hydrogen-passivated silicon (111) surface, reaction BCl3(g) + H* → BCl2* + HCl(g) (exchange with a surface group; the two bonds swap partners) at a surface Si atom, A_cell = 1.15 nm² by r2SCAN+rVV10 (remark: its k-points omit Γ, so the gap may be too wide) → energy of the slab's lowest unoccupied state relative to the vacuum level after reaction and removal of any gas-phase product -3.85 eV
Si0.5Ge0.5(100), with OH on each dimer's Si and H on its Ge, on alternate sides of the row, etch step (*Ge)2(*GeH)Si(OH) + HBr(g) → (*Ge)2(*GeH)SiBr + H2O(g) (HBr replacing OH), at the Si that starts bonded to O at 1.66, Ge at 2.39, Ge at 2.39 and Ge at 2.46 Å, whose 1.66 Å bond breaks, 1.22 nm² cell by r2SCAN+rVV10 (remark: its k-points omit Γ, so the gap may be too wide; one random arrangement of the alloy) → slab LUMO energy vs. vacuum after reaction, with any gas-phase product removed -3.39 eV